harmonic transition-state theory on rev-vdW-DF2 run on splitting of H2O* into OH* and H* on Si-terminated RhSi(011) in the MnP structure type, indexed with b < a < c, precovered by 12.6 Si per square nanometre, cell cross-section 1.58 nm^2 (remark: this method missed its lab check on clean surfaces' barriers; the surface itself rearranges; the layer rearranges into a higher form than its reference, and a lower one may exist; the search may have missed a lower arrangement of the layer) finished: lg(k_fwd/s⁻¹) at 200 °C = 12.4, lg(k_fwd/s⁻¹) at 300 °C = 12.4, lg(k_fwd/s⁻¹) at 400 °C = 12.5, log10 of the reverse reaction rate per site in s⁻¹ at unit coverages and 300 °C = 2.5, log10 of the reactive sticking probability at 300 °C = -0.3
harmonic transition-state theory on RPBE//rev-vdW-DF2 run on the reaction Rh(acac)(CO)2* → Rh(CO)2* + acac* on Rh(211) precovered with 7.9 NH per nm², 1.78 nm² cell, acac: acetylacetonate (remark: DFT didn't follow the whole path; may be too fast, as any rise to the separated fragments isn't counted) finished: lg(k_fwd/s⁻¹) at 200 °C = 1.0, lg(k_fwd/s⁻¹) at 300 °C = 3.3, lg(k_fwd/s⁻¹) at 400 °C = 5.0, log10 of the reactive sticking probability at 300 °C, assuming no blocking by the layer = -15.8
harmonic transition-state theory on rev-vdW-DF2 run on reaction Sc(N(CH3)2)3* → Sc(CH3NCH2)(N(CH3)2)2* + H* on Al/Sc-terminated Al3Sc(111) precovered with 10.3 Sc per nm², cell cross-section 2.03 nm^2 (remark: this method missed its lab check on clean surfaces' barriers; the program warned about an electronic state; may be too fast, as any rise to the separated fragments isn't counted) finished: lg(k_fwd/s⁻¹) at 200 °C = 9.8, lg(k_fwd/s⁻¹) at 300 °C = 10.3, lg(k_fwd/s⁻¹) at 400 °C = 10.6, log10 of the reactive sticking probability at 300 °C = 0.0
harmonic transition-state theory on optB88-vdW//rev-vdW-DF2 run on SiCl2CH3* dissociation to SiClCH3* and Cl* on Mo/Si-terminated t-MoSi2(110) (remark: the same calculation in rev-vdW-DF2 missed its lab check on barriers) finished: lg(k_fwd/s⁻¹) at 200 °C = 12.6, lg(k_fwd/s⁻¹) at 300 °C = 12.7, lg(k_fwd/s⁻¹) at 400 °C = 12.8, log10 of the reverse reaction rate per site in s⁻¹ at unit coverages and 300 °C = 10.4
harmonic transition-state theory on r²SCAN+rVV10//rev-vdW-DF2 run on reaction N2H4* → 2 NH2* on Mo(110) precovered with 1.1 PhMe per nm², cell cross-section 1.75 nm^2 (remark: the same calculation in rev-vdW-DF2 missed its lab check on clean surfaces' barriers) finished: lg(k_fwd/s⁻¹) at 200 °C = 10.3, lg(k_fwd/s⁻¹) at 300 °C = 10.8, lg(k_fwd/s⁻¹) at 400 °C = 11.3, log10 of the reverse reaction rate per site in s⁻¹ at unit coverages and 300 °C = -14.9
harmonic transition-state theory on RPBE//rev-vdW-DF2 run on elementary step Al(CH3)2ClI* → Al(CH3)2Cl* + I* on the Al/Cu-terminated η2-CuAl(001) surface, with cell axes ordered b < c < a finished: lg(k_fwd/s⁻¹) at 200 °C = 7.7, lg(k_fwd/s⁻¹) at 300 °C = 8.6, lg(k_fwd/s⁻¹) at 400 °C = 9.2, log10 of the reverse reaction rate per site in s⁻¹ at unit coverages and 300 °C = 6.9
harmonic transition-state theory on RPBE//rev-vdW-DF2 run on SiF(CH3)2* → SiFCH3* + CH3* on Pt(111) finished: lg(k_fwd/s⁻¹) at 200 °C = 5.9, lg(k_fwd/s⁻¹) at 300 °C = 7.0, lg(k_fwd/s⁻¹) at 400 °C = 7.8, log10 of the reverse reaction rate per site in s⁻¹ at unit coverages and 300 °C = 2.7
harmonic transition-state theory on rev-vdW-DF2 run on reaction Ta(cyclo[CCHCHCHCH])(Cp)* → Ta(Cp)* + cyclo[CCHCHCHCH]* on Si-terminated TaSi2(10-12) (remark: this method missed its lab check on barriers; an adsorbate's ring lies on the surface, and has nearly left its metal) finished: lg(k_fwd/s⁻¹) at 200 °C = 4.3, lg(k_fwd/s⁻¹) at 300 °C = 5.8, lg(k_fwd/s⁻¹) at 400 °C = 7.0